Calculated properties

- ZrTi₃O₈ (#8), biaxial ε∥ = +2%, (010) plane: rigid-ion Morse (force field) strain-induced change in total energy 9.999 meV atom⁻¹, average in-plane stress (tensile positive) 6.212 GPa